Calculated properties

Calculations on V₃Co₃Ga₂ (space group R3m, #160) with r2SCAN meta-GGA yield a N(E_F) of 0.36 per eV per atom.